Q: What does r2SCAN+rVV10 give for one triplet O2 molecule in Hf$_{2}$Si$_{2}$O$_{5}$N$_{2}$ with an amorphous structure (remark: not checked against measurements; a learned potential made the glass; the search can miss sites where the gas takes an electron or reacts; in some cells the gas is partly an ion, which semilocal DFT favours, or some of the gas's spin passes to the glass)?
A: The solution energy at the most stable site (relative to the free gas, negative if bound, median of 5 cells) is 0.00 eV and the solution energy E$_{sol}$ including ZPE at the lowest-energy site (vs. the free gas, negative = bound, median of 5 cells) is 0.06 eV.

Task: estimate the HSE06 (partly with r2SCAN force constants) + T-matrix and Boltzmann transport result for a F dopant on a P site ($\mathrm{F_{P}}$) in zinc-blende BP (charge -1, 1 unpaired electron, F relaxed off the site, no free-carrier scattering, 1e20 defects/cm³) (remark: the same calculation in r2SCAN missed its lab check on dopants that give free carriers; leaves out scattering by the defect's spin or reorientation; from a small supercell, whose images affect the defect strongly).
Answer: phonon thermal conductivity at 300 K with the defect's mass mismatch but unchanged force constants 454 W m-1 K-1 and κ$_{L}$ (300 K, defect IFC perturbation only) 152 W m-1 K-1

Task: estimate the transition-state theory with Eckart tunneling on r2SCAN-D4//ωB97X-D3(BJ) result for the gas-phase protolysis WHCp2(OH) + H2O → WCp2(OH)2 + H2 (remark: the same calculation in ωB97M-V missed its lab check on rates).
Answer: log₁₀ of the rate coefficient in cm³ molecule⁻¹ s⁻¹ at 100 °C in the high-pressure limit -35.6, log₁₀ of the rate coefficient in cm³ molecule⁻¹ s⁻¹ at 200 °C in the high-pressure limit -30.8, log₁₀ of the rate coefficient in cm³ molecule⁻¹ s⁻¹ at 300 °C in the high-pressure limit -27.6 and log₁₀ of the rate coefficient in cm³ molecule⁻¹ s⁻¹ at 400 °C in the high-pressure limit -25.4

Q: What does PBEsol on rescaled r2SCAN geometries give for O bound to the C vacancy in Ti$_{2}$CN in I4$_{1}$/amd (remark: not checked against measurements; the lowest interstitial has a host atom off its site, which may take a high barrier to reach; in the undisturbed crystal it would dissolve less, bind to vacancies much more strongly and perhaps move faster; the lone vacancy reconstructs, with one N atom moved from its own site to a site of C)?
A: The log₁₀(N$_{vac}$/N$_{host}$) for a trapped O fraction of 0.5 at T = 100 °C is -67.0, the log₁₀(N$_{vac}$/N$_{host}$) for a trapped O fraction of 0.5 at T = 400 °C is -37.0 and the log₁₀(N$_{vac}$/N$_{host}$) for a trapped O fraction of 0.5 at T = 800 °C is -23.1.

Q: What does r2SCAN with a full core hole give for an O atom (neighbours Zn at 1.90 Å (which has 4 O), Zn at 1.93 Å (4 O), In at 2.11 Å (6 O)) in amorphous In-Ga-Zn-O (In:Ga:Zn = 2:1:3) (defect-free, quenched sample 4, 1 eV broadening, energy scale calibrated to ZnO's measured peak) (remark: not checked against measurements; a learned potential made the glass)?
A: The O K-edge σ$_{abs}$ at peak 1 of 3 is 0.84 Mb, the maximum cross-section σ$_{max}$ of O K-edge absorption peak 2 of 3 is 0.98 Mb and the absolute height of the 3rd of 3 oxygen K-edge absorption peaks is 0.34 Mb.

Q: What does r2SCAN give for an O atom (bonded to 1 In and 3 Zn; 3.28 Å from the defect) at interstitial H (charge +1; as a hydroxyl; nearest metals Zn at 2.3 Å, Zn at 2.3 Å, Zn at 2.6 Å, Zn at 2.6 Å and Zn at 2.7 Å) in amorphous In-Zn-O with In:Zn = 1:5 (remark: not checked against measurements; a learned potential made the glass; without the cell's charged background, about 0.2 eV higher per unit of positive charge; with the core hole its sign may differ)?
A: The initial-state contribution to the O 1s binding energy shift from the average over O atoms in the defect-free film is 0.48 eV and the O 1s binding energy shift in the initial-state approximation, relative to the same atom without the defect is -0.13 eV.

Task: estimate the PBEsol result for the band of the antisymmetric Mo-Cl stretch of Cl bonded to Mo (mixed with the skeletal bend at Mo bonded to four Cl and N; one mode per cell) at the reacting site before the step N-MoCl4* + NH3 → N-MoCl3(NH2)* + HCl (earlier: MoCl5 binds at N-H and loses Cl as HCl; one surface proton had also moved) on β-Si$_{3}$N$_{4}$(0001) functionalized with NH$_{2}$ at 6.0/nm² and NH at 6.0/nm² (1.5 nm² cell) (remark: not checked against measurements; less sure, as it couples to atoms that were held).
Answer: absolute IR intensity A per cell (E-field perpendicular to the surface) 0.8 km/mol

Task: estimate the harmonic transition-state theory on r2SCAN+rVV10//rev-vdW-DF2 result for the reaction Al(CH2CHCH2)(CH3)* → Al(CH3)* + CH2CHCH2* on Al-terminated Ni2Al3(10-11) (remark: the same calculation in rev-vdW-DF2 missed its lab check on barriers).
Answer: decadic logarithm of the forward rate coefficient in s⁻¹ at 200 °C 7.1, decadic logarithm of the forward rate coefficient in s⁻¹ at 300 °C 8.1, decadic logarithm of the forward rate coefficient in s⁻¹ at 400 °C 8.8 and lg(k$_{rev}$/s⁻¹) at 300 °C, site-normalised, unit coverages 2.6

Task: estimate the LAK on r2SCAN geometries result for an O atom (bonded to 2 In and 1 Ga at 1.86 to 2.18 Å) (the lower in coupling of 2 such) in amorphous In-Ga-Zn oxide (In:Ga:Zn = 3:1:1) (defect-free, quenched sample 5) (remark: such values missed their lab check; a learned potential made the glass).
Answer: C_Q (e²qQ/h) of ¹⁷O 4.57 MHz

Q: What does PBE0-D3(BJ)//ωB97X-D3(BJ) give for the gas-phase dissociative ionization e⁻ + Pt(CO)2(NCMe) → Pt(CO)(NCMe)⁺ + CO + 2 e⁻ (NCMe: acetonitrile) (remark: not checked against measurements)?
A: The reaction threshold energy from thermochemistry at 0 K is 8.65 eV.

Q: What does PBEsol ΔSCF on r2SCAN+rVV10 geometries give for a C atom (in C6H14N; bonded to H, N and 2 C; C-N 1.50 Å, C-C 1.53 Å) of the adsorbed product of the step SiH3(NiPr2) → SiH3* + NiPr2* on Mo(110), with half a layer of O in threefold hollows (2×1) (coverage 0.89 per nm²) (remark: not checked against measurements; the product may have lower forms)?
A: The core-level C 1s binding-energy shift (relative to C bonded to H, N and 2 C in gaseous SiH3(NiPr2), after adding the adsorbate-free surface's work function) is -1.14 eV.

Q: What does r2SCAN+rVV10//rev-vdW-DF2 give for splitting of Ru(CH$_{2}$CHCHCH$_{2}$)(CO)$_{3}$* into Ru(CO)$_{3}$* and CH$_{2}$CHCHCH$_{2}$* on the (0001) face of ruthenium with preadsorbed hydrogen at 10.1 × 10¹⁴ cm⁻² (1.59 nm² cell) (remark: the same calculation in rev-vdW-DF2 missed its lab check on clean surfaces' barriers; a ligand is bound by another atom than usual; the barrier may be too high, as the path starts above the reactants' lowest state; the search may have missed a lower arrangement of the layer; no saddle was found on the path)?
A: The barrier along the proposed path, relative to the adsorbed reactant is 0.98 eV.

Q: What does r2SCAN give for CoSn in P6/mmm (CoSn-type structure, in shear on (0001) along [-12-10], other stresses relaxed) (remark: run without spin, though a magnetic state lies lower at the highest stress)?
A: The d$_{min}$(Co–Sn) at peak stress (neighbor pairs of the unstrained lattice) is 2.44 angstrom, the max. Co-Sn interatomic distance at max. stress (zero-strain neighbor list) is 3.00 angstrom, the minimum Sn–Sn distance at maximum stress among atoms that are neighbors in the unstrained crystal is 2.94 angstrom, the length of the longest original Sn–Sn bond at the stress maximum is 3.04 angstrom, the minimum Co–Co distance at maximum stress among atoms that are neighbors in the unstrained crystal is 2.57 angstrom and the length of the longest original Co–Co bond at the stress maximum is 2.62 angstrom.

Task: estimate the HSE06 on r2SCAN geometries result for an O atom (bonded to 4 In; 2.60 Å from the defect) at interstitial H (charge +1; as a hydroxyl; nearest metals Zn at 2.3 Å, In at 2.6 Å, In at 2.7 Å, In at 2.7 Å and In at 2.8 Å) in amorphous In-Zn-O with In:Zn = 2:1 (remark: such values missed their lab check; a learned potential made the glass; the structure isn't a minimum in HSE06).
Answer: C_Q (e²qQ/h) of ¹⁷O 3.26 MHz

Q: What does HSE06 give for Te on O's site in alpha-Al2O3 in R-3c (net spin 1 μB at charge -1 and 0 μB at charge -2) (remark: one charge is never the lowest (negative U); from an extrapolated curve; such values missed their lab check)?
A: The reorganisation energy λ for q = -2, starting at the q = -1 equilibrium geometry is 1.58 eV and the Huang–Rhys S of the final charge state -2 after a vertical transition at the geometry of charge state -1 is 22.

Q: What does r2SCAN+rVV10 give for an unsupported 6-cation-layer (001) slab cleaved from ferroelectric o-ZrO$_{2}$ (Pca21) (polar axis c, 1×2 cell, with 2 × (OH⁻ added on the positive face and H⁺ added on the negative face), doped with 2 Nd for Zr and 1 O vacancy per 53 Å² cell, dopants in the outermost cation layer at the polarization's positive face) (remark: not checked against measurements; includes a lasting rearrangement of the host; sensitive to the arrangement of H)?
A: The change in vacuum-level offset upon doping (positive-polarization face minus negative-polarization face) is -0.28 eV.

Q: What does HSE06 give for interstitial H near the interface of amorphous La2O3 on amorphous SiO2 (4.0 Å into the amorphous La2O3 from interface 1, bonded to 1 La + 1 O at charge +1, bonded to 3 La at charge -1) (remark: one site in one model; includes a wider rearrangement of the stack; this method missed its lab check; includes rebonding)?
A: The configuration-coordinate difference ΔQ between the +1 and -1 charge states is 14.9 amu^½ Å.

Q: What does HSE06 on r2SCAN geometries give for an In atom (bonded to 5 O; 3.90 Å from the defect) at an O vacancy holding two H (charge 0; as two H on metals; the missing O was bonded to 2 In and 1 Zn; nearest metals Zn at 2.0 Å, In at 2.2 Å, In at 2.5 Å, Zn at 2.7 Å and In at 3.5 Å) in amorphous In-Zn-O with In:Zn = 5:1 (remark: such values missed their lab check, which had only other elements; a learned potential made the glass; includes a lasting rearrangement of the glass)?
A: The ¹¹⁵In quadrupole coupling C_Q (eQV_zz/h) is 223 MHz.

Task: estimate the HSE06 result for the Nb–La complex ($\mathrm{Nb_{Zr}}$–$\mathrm{La_{Zr}}$) in monoclinic ZrO$_{2}$ in P2$_{1}$/c (charge +1, spin 1/2, about C1 symmetry, nucleus: O with 1 O at 2.10 Å and 4 Zr at 2.21 to 2.51 Å, with the most spin) (remark: a lower, rearranged state exists).
Answer: p-projected spin magnetization within the atom's PAW sphere 0.413 electrons

Q: What does PBEsol ΔSCF on r2SCAN+rVV10 geometries give for an N atom (bonded to N and O) of intact adsorbed N2O on bare GaN(10-10) (coverage 1.01 per nm²) (remark: its lab check passed, but had no case like this; less sure, as electrons probably drifted into a level that the hole pulls down)?
A: The N 1s BE (vs. E$_{vac}$ of the adsorbate-free surface, one-point calibration to experiment) is 405.44 eV and the E$_{B}$(N 1s) − E$_{B}$(substrate N 1s) is 3.36 eV.

Task: estimate the PBEsol ΔSCF on r2SCAN+rVV10 geometries result for a surface O atom (bonded to In, and to Si of the adsorbate; accepting an H bond from O; 0.6 Å above the adsorbate-free surface's top heavy atom) beside reacted SiMe3Cl (split into C3H9Si (on O) and Cl (on In)) on hydroxylated cubic bixbyite In$_{2}$O$_{3}$(111) (3.4 bridging OH/nm²) (coverage 0.56 per nm²) (remark: its lab check passed, but had no case like this; other products may be lower).
Answer: O 1s BE (vs. E$_{vac}$ of the adsorbate-free surface, one-point calibration to experiment) 534.26 eV and E$_{B}$(O 1s) − E$_{B}$(substrate O 1s) 0.21 eV

Task: estimate the r2SCAN + one-dimensional multiphonon theory with HSE06 coupling result for the vacancy–Ge complex ($\mathrm{V_{C}}$–$\mathrm{Ge_{Si}}$) in 4H-SiC (on the hexagonal site of Si and the quasi-cubic site of C, net spin 1 μB at charge -1 and 0 μB at charge -2) (remark: depends on where the coupling is taken; such values missed their lab check badly, and real capture can be far faster).
Answer: direct non-radiative multiphonon capture cross-section for electrons at 300 K, defect initially in charge state -1 5.6e-20 cm²

Q: What does DLPNO-CCSD(T)/CBS//B3LYP-D4 plus ωB97M-V/SMD solvation give for the aqueous cleavage of the Si-O bond of SiF3-OSiH3 (a cluster model of SiO2) by F⁻ (4 further explicit waters, etchant at 1 mol/L, associative path) (remark: this method missed its lab check)?
A: The Gibbs free energy at 25 °C of adduct intermediate Int1 referenced to the infinitely separated reactants is -26.5 kJ/mol, the Gibbs energy at 25 °C of the second transition state, where the silicon–oxygen bond forms, referenced to infinitely separated reactants is -8.3 kJ/mol, the Gibbs free energy change from the separated reactants to the second intermediate, an adduct, at 25 °C is -20.0 kJ/mol, the free energy of adduct intermediate IM3 with respect to the isolated reactants at 25 °C is 19.2 kJ/mol, the free energy ΔG of the fourth reaction intermediate referenced to infinitely separated reactants (adduct, 25 °C) is -0.1 kJ/mol and the Gibbs free energy of the fifth transition state (Si–O bond cleavage) relative to the separated reactants at 25 °C is -1.3 kJ/mol.

Q: What does r2SCAN give for AlAs (F-43m) with Ge on 1.56% of the As sites (3.4×10²⁰ cm⁻³) (periodic array of neutral dopants, at the undoped r2SCAN lattice) (remark: not checked against measurements)?
A: The average linear lattice strain if the cell were allowed to relax is 0.034 %, the linear lattice strain per unit dopant concentration is 1.01 Å^3 and the calculated band gap change due to dopant-induced lattice strain alone is 0.002 eV.

Q: What does HSE06 give for the Zr–B complex ($\mathrm{Zr_{Al}}$–$\mathrm{B_{Al}}$) in wurtzite AlN (charge -1, spin 1, about Cs symmetry) (remark: sensitive to the k-mesh)?
A: The integrated spin density summed over all Al sites is 0.53 electrons, the integrated spin density summed over all B sites is 0.02 electrons, the integrated spin density summed over all N sites is 0.48 electrons and the integrated spin density summed over all Zr sites is 0.97 electrons.

Task: estimate the r2SCAN with semicore states result for an O atom (bonded to 1 In, 1 Ga and 1 Zn at 1.77 to 2.18 Å) in amorphous In-Ga-Zn-O (In:Ga:Zn = 1:3:6) (defect-free, quenched sample 6) (remark: such values missed their lab check; a learned potential made the glass).
Answer: C_Q (e²qQ/h) of ¹⁷O 4.79 MHz

Q: What does LAK on r2SCAN geometries give for an In atom (neighbours O at 2.04, 2.07, 2.08 and 2.08 Å; nearest metal Ga at 3.37 Å; 4.01 Å from the defect) at an O vacancy with one H 2.2 Å away (charge 0; as H on metal; the missing O was bonded to 3 Ga; the metals nearest to the vacant site are Ga at 1.6 Å, Ga at 1.7 Å, Ga at 2.4 Å, Ga at 3.7 Å and Ga at 3.7 Å) in amorphous In-Ga-Zn-O (In:Ga:Zn = 1:4:1) (remark: a learned potential made the glass; this form is never the stable one in HSE06)?
A: The local s spin magnetization inside the PAW sphere is 0.000 electrons, the p-projected spin density integrated over the atomic PAW sphere is 0.000 electrons and the atomic d spin population ρ$_{d}$ within the PAW radius is 0.000 electrons.

Task: estimate the DD-PBE0 result for vacant O site in amorphous In–Zn oxide (In:Zn = 1:3) (Fermi level at the conduction band minimum, against ½O2) (remark: a learned potential made the glass; not checked against measurements).
Answer: inter-sample standard deviation of the defect formation energy at its most stable site, charge +2 0.31 eV

Q: What does DD-PBE0 give for one Cl atom replacing one O atom in amorphous In-Ga oxide (In:Ga atomic ratio 1:5) (remark: a learned potential made the glass; not checked against measurements; the sites that gave a value needn't be typical)?
A: The site-to-site standard deviation of the oxygen vacancy filling energy (from ½Cl$_{2}$, charge +2 → +1, E$_{F}$ at the conduction band minimum) is 0.73 eV.

Q: What does r2SCAN give for the vacancy–P complex ($\mathrm{V_{O}}$–$\mathrm{P_{Si}}$) in zircon-type ZrSiO$_{4}$ (charge -3)?
A: The q$_{Bader}$(Zr) for one atom 3.9 Å from the defect center is 2.68 e, the q$_{Bader}$(Zr) for one atom 4.0 Å from the defect center is 2.67 e and the q$_{Bader}$(O) for one atom 4.2 Å from the defect center is -1.50 e.

Q: What does RPBE give for P at the coincidence boundary between Rh (111) and Ti (0001) (one solute atom per 1.00 nm², matched at 16:13 surface cells, rotated by 13.9°, Ti strained by 1.6% and 1.6%) (remark: the same calculation in r2SCAN missed its lab check; an idealized interface, with no sites tried inside the Ti; the conductor would break within itself first)?
A: The Rice-Wang ΔW$_{sep}$ per solute, solute retained on the cleaved Rh surface (< 0 embrittling) is -0.86 eV.

Q: What does r2SCAN+rVV10 give for a surface P atom (bonded to 3 In, and to Mo of the adsorbate; 0.3 Å below the adsorbate-free surface's top heavy atom) beside intact adsorbed MoF6 on bare InP(110) (coverage 0.68 per nm²)?
A: The smallest bonded P–In distance is 2.54 angstrom, the P-In bond length (max) is 2.58 angstrom and the bond length between surface P and adsorbate Mo is 2.72 angstrom.